Calculated properties

| Compound | Space group | Case | Theory | Electronic DOS in a window of about ±0.2 eV centered on the Fermi energy [states/eV per atom] | Spin polarisation near the Fermi level [%] | Maximum local spin moment [μB] |
|---|---|---|---|---|---|---|
| (110) MnCoPt2Ni2 surface | P2/m, no. 10 | 13.7 Å thick | LDA | 1.295 | -19.82 | 3.840 |